DFT results

According to r2SCAN, Ca2As2O5 [Pnma] has a magnetic moment per atom of 0.00 μ_B/atom.
According to r2SCAN+rVV10, Sc2CuCsSe4 [Cmcm] (elements: metals) has a lowest formation energy of an AB + BA antisite defect pair of 1.83 eV.
At the r2SCAN level, Al18AsN17 [I-42d] shows a magnetic moment per atom of 0.00 μ_B/atom.
According to r2SCAN, Sc2CoRu [Fm-3m] has a shear modulus μ of 60 GPa and a Young's modulus E of 154 GPa.
According to r2SCAN, monoclinic BaSi2O5 has a mass density of 3.72 g cm⁻³, an energy above the convex hull of competing phases of -3 meV/atom and a cohesion energy of 6.37 eV atom⁻¹. In the lab, BaSi2O5 (sanbornite (β, orthorhombic), Pnma) shows a density of 3.7 g/cm³.
At the r2SCAN level, the (121) face of Rh2Nb3B4 [Immm] shows an E_surf of 2.48 J/m².
At the r2SCAN level, the (11-20) face of Cd2Au3Ca [P63/mmc] shows an E_surf of 0.79 J/m².
According to r2SCAN, Ta5HfAlO16 [P2] has a ΔHf of -3.15 eV atom⁻¹.
At the r2SCAN level, SnAu4Co4Mn5 [Cmmm] shows a calculated bandgap energy of 0.00 eV.
At the r2SCAN level, ZnFe [P4/nmm] shows a max. atomic moment of 2.75 μ_B, a saturation magnetic polarisation Js of 0.00 T, an absolute value of the spin polarization at EF of 0.00 % and an energy by which FM order is favored over the best competing order of -55 meV per magnetic atom.
According to r2SCAN, Li2Y14SnSi15 [Pmm2] has a bulk modulus B0 of 81 GPa.
At the r2SCAN+rVV10 level, the (110) face of CdHg2Te2S [Cmc21] shows an E_surf of 0.28 J/m².